First-principles data

Formula; Symmetry; System; Theory; Remark; Result
iridium; Fm-3m; point defect N_i, energetically preferred site, N with 4 neighboring Ir; r2SCAN; -; "q_Bader(N) -0.85 e; N Bader volume 6.9 Å³"
carborundum; P63mc; substitutional N on the C site at the (6,2) double Shockley stacking fault on the (0001) plane, 4H polytype, Zhdanov notation read towards the Si face, charge state +1; r²SCAN (VASP); -; "nitrogen Bader net charge at the nearest site to the fault plane -2.3 e; d_min(N–Si) at the site closest to the fault plane 1.907 Å; N off-site displacement (site nearest the fault plane) 0.00 Å; nitrogen Bader net charge away from the fault (bulk-like site) -2.3 e; smallest nitrogen–silicon separation well away from the fault 1.908 Å; off-center displacement of N far from the fault 0.00 Å"
TiN(111) with a complete NH monolayer at the would-be N positions; -; "N atom (in C6H18HfN3; bonded to 2 C and Hf; accepting an H bond from N; one of 3 alike) of the adsorbed product of the step N-H* + Hf(NMe2)4 → N-Hf(NMe2)3* + HNMe2, at a coverage of 1.08/nm²"; r²SCAN on r²SCAN+rVV10 geometries; "an idealized termination; the product may have lower forms; the hole is probably overscreened in this small cell"; "QTAIM charge of N in the presence of the core hole, including the hole's charge -1.19 e; number of electrons gained by the adsorbate on core-hole formation from Bader analysis, which overestimates the charge transfer 0.39"
rutile germanium(IV) oxide; -; (N_O + F_O) complex, charge 0, atom: N with 3 Ge at 1.81 to 1.85 Å, part of the defect; r2SCAN; -; QTAIM atomic charge of N in the ground state -1.58 e
wurtzite gallium mononitride; P63mc; (N_i + H_i) complex, charge 0, atom: N with 1 H at 1.03 Å, 1 N at 1.44 Å and 2 Ga at 1.91 Å, part of the defect; r2SCAN; -; "QTAIM atomic charge of N in the ground state -1.01 e; N Bader charge variation ΔQ with respect to the perfect lattice 0.60 e"
beta-trisilicon tetranitride; -; point defect V_Si, charge -4, atom: N with 2 Si at 1.58 to 1.59 Å, 1.6 Å from the defect; r2SCAN; -; "QTAIM atomic charge of N in the ground state -2.22 e; N Bader charge variation ΔQ with respect to the perfect lattice 0.09 e"
sinoite (disilicon dinitride oxide); -; (V_N + B_Si) complex, in the q = 0 charge state; r2SCAN; -; "N Bader charge (one atom, 3.6 Å from the defect center) -2.31 e; O Bader charge (one atom, 3.6 Å from the defect center) -1.64 e; N Bader charge (one atom, 3.8 Å from the defect center) -2.31 e; Si Bader charge (one atom, 4.2 Å from the defect center) 3.13 e; N Bader charge (one atom, 4.4 Å from the defect center) -2.31 e"
alpha-aluminum(III) oxide; -; (H_i + N_O) complex, charge 0, atom: N with 1 H at 1.02 Å and 4 Al at 1.88 to 2.03 Å, part of the defect; r2SCAN; -; QTAIM atomic charge of N in the ground state -2.02 e
ZnO(10-10) (wurtzite, clean surface); -; "N atom (in C3H8N; bonded to 2 C, and to 2 Zn of the surface) of the adsorbed product of the step Hf(NEtMe)4 → Hf(NEtMe)3* + NEtMe*, at a coverage of 0.75/nm²"; r²SCAN on r²SCAN+rVV10 geometries; the product may have lower forms; "atoms-in-molecules (AIM) charge on N in the ground state -1.19 e; QTAIM charge of N in the presence of the core hole, including the hole's charge -1.17 e; number of electrons gained by the adsorbate on core-hole formation from Bader analysis, which overestimates the charge transfer 0.34"
(10-10)-oriented AlN whose outermost Al atoms each carry one NH2 and whose outermost N atoms each carry one H; -; "N atom (in C9H24HfN3; bonded to 2 C and Hf; one of 3 alike) of the adsorbed product of the step N-H* + Hf(NEtMe)4 → N-Hf(NEtMe)3* + HNEtMe, at a coverage of 1.08/nm²"; r²SCAN on r²SCAN+rVV10 geometries; the product may have lower forms; "atoms-in-molecules (AIM) charge on N in the ground state -1.29 e; QTAIM charge of N in the presence of the core hole, including the hole's charge -1.20 e; number of electrons gained by the adsorbate on core-hole formation from Bader analysis, which overestimates the charge transfer 0.15; range of initial-state N 1s core-level shifts among like atoms (max − min) 0.28 eV"
amorphous InGaZnO4 with a surface OH density of 6.9 nm⁻²; -; N atom (bonded to 2 C and Si, and to Ga of the surface) of intact adsorbed SiH3(NMe2), at a coverage of 0.86/nm²; r²SCAN on r²SCAN+rVV10 geometries; "one small patch, and a learned potential made the glass; the surface is metastable, as it has a lower form; partly dissociated, with a bond stretched by over 18%"; "atoms-in-molecules (AIM) charge on N in the ground state -1.36 e; QTAIM charge of N in the presence of the core hole, including the hole's charge -1.25 e; number of electrons gained by the adsorbate on core-hole formation from Bader analysis, which overestimates the charge transfer 0.25"
(101) face of alpha-cristobalite SiO2 carrying 4.9 hydroxyls per square nanometre as single silanols; -; "N atom (in C12H33N4Ti; bonded to 2 C and Ti; N-C 1.45 to 1.46 Å, N-Ti 1.90 Å; one of 2 alike) of reacted Ti(NEtMe)4 (turned into C12H33N4Ti (with H from the slab, on O)), at a coverage of 0.61/nm²"; r²SCAN on r²SCAN+rVV10 geometries; other products may be lower; "atoms-in-molecules (AIM) charge on N in the ground state -1.21 e; QTAIM charge of N in the presence of the core hole, including the hole's charge -1.18 e; number of electrons gained by the adsorbate on core-hole formation from Bader analysis, which overestimates the charge transfer 0.10; range of initial-state N 1s core-level shifts among like atoms (max − min) 0.10 eV"
copper; Fm-3m; one nitrogen atom captured by a single vacancy, N in 5-fold Cu coordination; r2SCAN; -; "q_Bader(N) -1.10 e; N Bader volume 10.0 Å³"
O-precovered Ru(0001) (0.25 ML, hcp sites, 2×2); -; N atom (bonded to 2 H, and to 2 Ru of the surface) of intact adsorbed NH2, at a coverage of 0.99/nm²; r²SCAN on r²SCAN+rVV10 geometries; -; "atoms-in-molecules (AIM) charge on N in the ground state -1.17 e; QTAIM charge of N in the presence of the core hole, including the hole's charge -1.21 e; number of electrons gained by the adsorbate on core-hole formation from Bader analysis, which overestimates the charge transfer 0.62"
gaseous bis(dimethylamino)silane (SiH2(NMe2)2); -; "N atom (bonded to 2 C and Si; one of 2 alike), one molecule in free space"; r²SCAN on r²SCAN+rVV10 geometries; -; "atoms-in-molecules (AIM) charge on N in the ground state -1.56 e; QTAIM charge of N in the presence of the core hole, including the hole's charge -1.33 e"
adsorbate-free Rh(111); -; "N atom (in C6H18N3Si; bonded to 2 C and Si) of reacted SiH(NMe2)3 (split into C6H18N3Si (on Rh) and H (on Rh)), at a coverage of 1.01/nm²"; r²SCAN on r²SCAN+rVV10 geometries; "other products may be lower; the hole is probably overscreened in this small cell"; "QTAIM charge of N in the presence of the core hole, including the hole's charge -1.32 e; number of electrons gained by the adsorbate on core-hole formation from Bader analysis, which overestimates the charge transfer 0.71"
h-BN; P63/mmc; vacancy of B next to a vacancy of N, at the measured lattice, charge 0; r2SCAN; -; "average net Bader charge of 2 nitrogen atoms at a distance of 1.8 Å from the defect centre -1.48 e; average net Bader charge of 2 boron atoms at a distance of 1.8 Å from the defect centre 1.48 e; average net Bader charge of 2 boron atoms at a distance of 2.3 Å from the defect centre 2.18 e; average net Bader charge of 2 nitrogen atoms at a distance of 2.3 Å from the defect centre -2.20 e; average net Bader charge of 2 nitrogen atoms at a distance of 3.2 Å from the defect centre -2.23 e; average net Bader charge of 2 boron atoms at a distance of 3.2 Å from the defect centre 2.21 e"
gaseous (tert-butylimido)tris(dimethylamido)tantalum (Ta(NtBu)(NMe2)3); -; N atom (bonded to C and Ta), one molecule in free space; r²SCAN on r²SCAN+rVV10 geometries; -; "atoms-in-molecules (AIM) charge on N in the ground state -1.30 e; QTAIM charge of N in the presence of the core hole, including the hole's charge -1.15 e"
rhodium aluminide; Pm-3m; migration of the N interstitial, rate-limiting transition state for 3D diffusion, N with 2 Al and 2 Rh neighbors; r2SCAN; -; "q_Bader(N) -1.82 e; N Bader volume 10.7 Å³"
monoclinic HfO2(-111) hydroxylated to 2.3 bridged and 2.3 terminal OH groups/nm²; -; N atom (bonded to 2 C) of intact adsorbed 1,2,4-triazole, at a coverage of 0.76/nm²; r²SCAN on r²SCAN+rVV10 geometries; -; "atoms-in-molecules (AIM) charge on N in the ground state -1.25 e; QTAIM charge of N in the presence of the core hole, including the hole's charge -1.10 e; number of electrons gained by the adsorbate on core-hole formation from Bader analysis, which overestimates the charge transfer 0.12"